{"formula": "(111)-oriented silicon in which every top surface atom carries one H atom", "case": "etch step (*Si)GeH2(OH) + H(g) → *Si• + GeH3(OH)(g) (H• breaking the last Ge-Si back bond, from the Ge side), cell area 1.15 nm²", "xc": "rev-vdW-DF2//r2SCAN+rVV10", "remark": "not checked against measurements", "ΔE_ads prior to reaction (< 0 when bound) [eV]": -0.08, "reaction energy from separated reactants to separated products [eV]": -0.86, "adsorbed product complex energy with respect to the isolated reactants [eV]": -1.13, "energy required to desorb the volatile reaction product [eV]": 0.28}
{"formula": "(101) surface of α-cristobalite SiO₂ with 4.9 Q³ silanols per nm²", "case": "reaction O-Si(SiCl3)Cl2* + Me2NNH2 → O-Si(SiCl3)Cl(NHNMe2)* + HCl (co-reactant's ligand exchange; following O-H* + Si2Cl6 → O-Si(SiCl3)Cl2* + HCl; the grafted Si is bonded to one O of the surface; SiCl3 = trichlorosilyl), cell area 1.63 nm²", "xc": "HSE06-D3(BJ)//r2SCAN+rVV10 with a CCSD(T) cluster correction", "remark": "not checked against measurements", "ΔE_ads of the pre-reaction complex (negative when bound) [eV]": -0.88, "reaction energy from separated reactants to separated products [eV]": -0.07, "reaction energy ΔE from non-interacting reactants to adsorbed products, desorption not included [eV]": -0.37, "energy cost of releasing the product molecule from the surface into the gas phase [eV]": 0.30}
{"formula": "clean (101̄0) surface of Al₀.₅Ga₀.₅N", "case": "reaction Ga(CH3)3(g) → Ga(CH3)2* + CH3* (dissociative adsorption; Ga(CH3)2 goes to the N atom and CH3 to the Ga atom) at two bonded surface atoms (bare Ga and bare N), 1.27 nm² supercell", "xc": "RPBE//r2SCAN+rVV10", "remark": "not checked against measurements; one random arrangement of the alloy", "adsorption energy of the reactant before it reacts (negative values mean binding) [eV]": -0.47, "reaction energy ΔE, separated reactants → product [eV]": -1.29}
{"formula": "ZnF₂(110) slab", "case": "ligand transfer F* + BBr3 → Br* + BFBr2, which hands Br to a top Zn atom (originally bonded to 5 F), 1.65 nm² supercell", "xc": "rev-vdW-DF2//r2SCAN+rVV10", "remark": "not checked against measurements", "ΔE_ads before reaction (negative if bound) [eV]": -1.29, "final-state energy before desorption, relative to the separated reactants [eV]": -1.08, "reaction energy ΔE = E(separated products) − E(separated reactants), lowest-energy surface structure found [eV]": -1.08}